Calculated properties

Q: What does RPBE give for trigonal silicon nitride (P31c, trigonal) (α-Si3N4-type, shear plane (0001), shear direction [-12-10], stress-free in all other components) (remark: the indices depend on the axes' setting, which may be turned 180° about c from the usual one)?
A: The true shear stress at a shear strain of 1.4% is 1.72 GPa, the true shear stress at a shear strain of 3.5% is 4.30 GPa, the true shear stress at a shear strain of 7% is 8.56 GPa, the true shear stress at a shear strain of 10.5% is 12.7 GPa, the true shear stress at a shear strain of 14% is 16.8 GPa and the true shear stress at a shear strain of 17.5% is 20.6 GPa.

Task: estimate the r²SCAN+rVV10 result for the band of the bend of GeH bonded to Ge and two Si (the lower in wavenumber of 2 such; one mode per cell) at the reacting site after the step O-H* + MoO2Cl2 → O-MoO2Cl* + HCl on Si0.5Ge0.5(100) in which the dimer Si carries OH and the dimer Ge carries H, alternating sides along the row (1.2 nm² supercell) (remark: one random arrangement of the alloy; the product may have lower forms).
Answer: harmonic wavenumber 552 cm⁻¹ and harmonic wavenumber ν̃ of the deuterated analogue (D instead of H) 395 cm⁻¹

Task: estimate the PBEsol result for a step kink (step edge ∥ [001]) on the (110) surface of cubic tantalum metal (Im-3m, cubic) (using the kinked (10 5 -1) surface without reconstruction, kink separation 8.2 Å, terraces of width 7.0 Å) (remark: the same calculation in r2SCAN+rVV10 missed its lab check).
Answer: kink energy 274 meV, estimated mean separation of thermally excited kinks (25 °C, independent-kink approximation) 7100 nm, estimated mean separation of thermally excited kinks (200 °C, independent-kink approximation) 140 nm and estimated mean separation of thermally excited kinks (400 °C, independent-kink approximation) 19 nm

Q: What does RPBE at r²SCAN's lattice give for an Al dopant on an In site in bixbyite indium(III) oxide (Ia-3, cubic) (charge 0, S6 symmetry, local vibrational mode: the only one, in a phonon gap) (remark: its lab check passed, but had no case like this)?
A: The harmonic wavenumber is 277 cm⁻¹.

Task: estimate the PBEsol ΔSCF on r²SCAN+rVV10 geometries result for a C atom (in C6H18N3Sn; bonded to 3 H and N; one of 6 alike) of the adsorbed product of the step O-H* + Sn(NMe2)4 → O-Sn(NMe2)3* + HNMe2 on Ge(100)-(2×1), with one OH and one H on each dimer, and every OH on the same side of the row (coverage 0.78 per nm²) (remark: its lab check passed, but had no case like this; the product may have lower forms).
Answer: EB(C 1s) (adsorbate-free surface E_vac = 0, calibrated to one experimental line) 290.24 eV

Q: What does rev-vdW-DF2 give for the TiSi2(111) surface reaction SiCl4* → SiCl3* + Cl* (C54 structure, Si-terminated slab, 5.9 at./nm² of preadsorbed I) (1.36 nm² surface supercell) (remark: the layer has a lower arrangement that the search missed; the barrier may be too high, as the path starts above the reactants' lowest state; the layer rearranges into a higher form than its reference, and a lower one may exist; DFT didn't follow the whole path)?
A: The silicon-chlorine distance in the activated complex (bond being broken) is 2.43 Å, the imaginary frequency of the transition state (magnitude, rigid slab) is 81 cm⁻¹, the total net Bader charge of the adsorbed species in the TS geometry is -0.59 e and the E_ZPE(TS) − E_ZPE(IS) is -0.03 eV.

Task: estimate the RPBE//r²SCAN+rVV10 result for the reaction O-H* + Y(MeCp)3 → O-Y(MeCp)2* + MeCpH (first ligand exchange) on hydroxylated bixbyite Y2O3(111) surface with a bridging OH density of 3.1 nm⁻² (surface cell area 1.94 nm²) (remark: r2SCAN+rVV10 missed its lab check on barriers; a higher saddle may lie on the way; the path ends above the lowest product, and the step's own rise may be far lower).
Answer: maximum uphill energy along the full pathway through desorption, from any state to any later one 1.43 eV

Q: What does r2SCAN give for a Zn atom (bonded to 4 O; 3.42 Å from the defect) at an O vacancy holding one H (charge +1; as H on metal; the missing O was bonded to 1 In and 2 Zn; nearest metals Zn at 1.7 Å, Zn at 1.7 Å, Zn at 2.8 Å, In at 3.0 Å and In at 3.3 Å) in non-crystalline In–Ga–Zn oxide with [In]:[Ga]:[Zn] = 1:1:4 (remark: such values missed their lab check; a learned potential made the glass; includes a lasting rearrangement of the glass)?
A: The ⁶⁷Zn NQCC (C_Q) is 16.5 MHz and the quadrupolar asymmetry is 0.67.

Task: estimate the ωB97X-D3(BJ) result for the protolytic elimination of HF from SiF4 + HBr to form SiBrF3 in the gas phase.
Answer: Si–F interatomic distance for the bond that reacts in the first reactant 1.57 Å, MBO of the reacting Si–F bond in reactant 1 1.20, first reactant's Hirshfeld charge on silicon 0.69 e, length of the hydrogen–bromine bond that reacts in the second reactant 1.42 Å and Mayer's bond order for the reacting hydrogen-bromine bond in the second-listed reactant 0.99

Task: estimate the RPBE//rev-vdW-DF2 result for the fragmentation of adsorbed CH2CCHC into CH2C and CHC adspecies on Al-terminated Ni2Al3(10-11).
Answer: ETS − EIS, with the adsorbed reactant as initial state 1.78 eV

Task: estimate the r2SCAN result for an O vacancy near the interface of amorphous La2O3 on amorphous SiO2 (1.6 Å into the amorphous SiO2 from interface 1) (remark: one site in one model; the defect moves or rebonds away from this site; the same calculation in HSE06 missed its lab check).
Answer: thermodynamic charge-state transition energy (+2/0) measured from the valence band top of amorphous La2O3 1.88 eV

Q: What does ωB97X-D3(BJ) give for the gas-phase protolysis RhCp(CO)2 + CH3CH2OH → Rh(CH3CH2O)(CO)2 + CpH?
A: The reaction entropy ΔSr (298 K, 1 bar) is 1.1 J/(mol K) and the zero-point energy difference (products minus reactants) is -7.5 kJ mol⁻¹.

Q: What does r2SCAN give for an O atom (bonded to 1 In and 2 Ga; to 2 In and 2 Ga without the defect; 2.77 Å from the defect) at interstitial H (charge -1; as a hydroxyl; nearest metals Ga at 2.3 Å, Ga at 2.3 Å, Ga at 2.7 Å, In at 2.8 Å and In at 2.9 Å) in amorphous In-Ga-Zn oxide (In:Ga:Zn = 2:3:1) (remark: not checked against measurements; a learned potential made the glass; metals trap two of the electrons, and in HSE06 such forms are almost never as stable as charge +1; without the cell's charged background, about 0.2 eV higher per unit of positive charge; with the core hole its sign may differ)?
A: The initial-state contribution to the O 1s binding energy shift from the average over O atoms in the defect-free film is 0.47 eV and the initial-state O 1s core-level binding energy shift relative to the same atom in the defect-free structure is 0.00 eV.

Task: estimate the HSE06 ΔSCF on r²SCAN geometries result for a Ga atom (with a share of the trapped electrons; neighbours O at 1.88, 1.90 and 1.91 Å; nearest metal Ga at 2.55 Å; 1.47 Å from the defect) at an O vacancy (charge 0; the missing O was bonded to 2 Ga and 1 Zn; nearest metals Ga at 1.5 Å, Ga at 1.5 Å, Zn at 2.1 Å, Zn at 3.0 Å and Zn at 3.4 Å) in amorphous Ga-Zn-O with Ga:Zn = 1:5 (remark: not checked against measurements; a learned potential made the glass).
Answer: gallium 2p core-level binding energy minus its mean value in the film without defects 0.00 eV

Task: estimate the RPBE//rev-vdW-DF2 result for CH3CH2I(ads) → C2H5(ads) + I(ads) on Ru(0001) with 2.9 nm⁻² of preadsorbed trimethylenemethane (1.02 nm² cell, tmm: trimethylenemethane) (remark: it binds differently on the clean surface).
Answer: ΔEa,app (covered − clean), with gas-phase reference states 2.81 eV

Task: estimate the RPBE//r²SCAN+rVV10 result for the reaction Ta-O-H* + AlMe3 → Ta-O-AlMe2* + CH4 (next cycle's ligand exchange; following O-H* + TaCl5 → O-TaCl4* + HCl and then O-TaCl4* + H2O → O-TaCl3(OH)* + HCl and then O-TaCl3(OH)* + H2O → O-TaCl2(OH)2* + HCl and then O-TaCl2(OH)2* + H2O → O-TaCl(OH)3* + HCl and then O-TaCl(OH)3* + H2O → O-Ta(OH)4* + HCl; the grafted Ta is bonded to one O and one OH of the surface) on (101) surface of α-cristobalite SiO2 with 4.9 Q³ silanols per nm² (1.63 nm² surface cell) (remark: r2SCAN+rVV10 missed its lab check on barriers).
Answer: E(TS) − E(adsorbed reactants) 0.70 eV, relative energy of the TS (separated reactants = 0) 0.21 eV and reverse activation energy relative to the adsorbed products 1.87 eV

Task: estimate the harmonic transition-state theory on rev-vdW-DF2 result for the reaction CHCC(O)CHCHCC* → CHCCCHCHCC* + O* on Rh(100) (remark: this method missed its lab check on barriers).
Answer: log₁₀ of the forward rate constant kf (s⁻¹) at 200 °C 0.7, log₁₀ of the forward rate constant kf (s⁻¹) at 300 °C 2.9, log₁₀ of the forward rate constant kf (s⁻¹) at 400 °C 4.4 and 300 °C reverse rate constant per site at unit coverages, log10(k/s⁻¹) 0.5

Task: estimate the r2SCAN result for a Cr dopant on a Ga site in gallium(III) arsenide (energetically preferred configuration in each charge state).
Answer: relaxation volume ΔV_rel of the 0 charge state 0.6 Å^3, (dE_f/dε_∥)_min over orientations, (001) biaxial strain, tension positive, q = 0 -37 meV/%, largest (most positive or least negative) strain derivative of the formation energy among defect orientations, (001) biaxial tension, q = 0 14 meV/%, dE_f/dε for uniaxial stress ∥ [110] (ε > 0 in tension, q = 0, min. over orientations) -52 meV/% and dE_f/dε for uniaxial stress ∥ [110] (ε > 0 in tension, q = 0, max. over orientations) 15 meV/%

Task: estimate the HSE06 on r²SCAN geometries result for an H atom (neighbours Ga at 1.57 Å (which has 3 O); nearest O at 2.40 and 2.73 Å) at an O vacancy with one H 3.1 Å away (charge -1; as H on metal; the missing O was bonded to 3 Ga; the metals nearest to the vacant site are Ga at 1.6 Å, Ga at 2.3 Å, Ga at 2.6 Å, Ga at 3.0 Å and Zn at 3.2 Å) in non-crystalline In–Ga–Zn oxide with [In]:[Ga]:[Zn] = 1:4:1 (remark: such values missed their lab check, which had only other elements; a learned potential made the glass; it may ionize in a larger cell; metals trap two of the electrons, and in HSE06 such forms are almost never as stable as charge +1; includes a lasting rearrangement of the glass).
Answer: C_Q (e²qQ/h) of ²H 0.079 MHz and quadrupolar asymmetry 0.18

Q: What does HSE06 on r²SCAN geometries give for an extra Mn atom in organosilicate glass (SiCOH) with two methyl groups to three Si (charge 0, mean over cells) (remark: not checked against measurements; the glass is a bond-switching model)?
A: The migration energy barrier to a distance of 10 Å, referenced to the lowest site is 2.38 eV.

Q: What does rev-vdW-DF2 give for an adatom of Ni on free-standing monolayer 2H-WTe2 (remark: the same atoms are lower as another defect; not checked against measurements)?
A: The binding energy of the free neutral atom to the sheet (positive if bound) is 2.98 eV.

Q: What does RPBE on r²SCAN+rVV10 geometries give for one Sc atom on free-standing monolayer h-BN with a four-atom hole (one N and its three neighbours) whose 6 rim atoms each carry one H (remark: the same calculation in r2SCAN+rVV10 missed its lab check)?
A: The transition-state energy relative to the isolated atom, for passage through the sheet is 0.90 eV and the transition-state energy of through-layer migration, adatom on the pristine layer as reference is 0.83 eV.

Task: estimate the DD-PBE0 result for oxygen interstitial (O_i) in a-In-Ga-Zn-O with In:Ga:Zn = 10:1:1 (remark: a learned potential made the glass; not checked against measurements; it may sooner change its charge at most sites; a lower hop is often missed).
Answer: standard deviation over sites of the lowest single-hop barrier (charge -2, the spare oxide ion moves on) 0.32 eV and standard deviation over sites of the lowest single-hop barrier (charge 0, the O-O bond passes to another pair of O) 0.34 eV

Task: estimate the r²SCAN-D4 on a saddle from the learned potential OrbMol-v2 result for the formation of IrH2(CH2CHCH2)(CO)3 from Ir(CH2CHCH2)(CO)3 and H2 by gas-phase oxidative addition (remark: not checked against measurements; DFT didn't confirm this saddle).
Answer: transition-state energy without ZPE or thermal corrections vs. the free reactants (singlet route, step 1 of 2) 62.8 kJ mol⁻¹ and transition-state energy without ZPE or thermal corrections vs. the free reactants (singlet route, step 2 of 2) 54.0 kJ mol⁻¹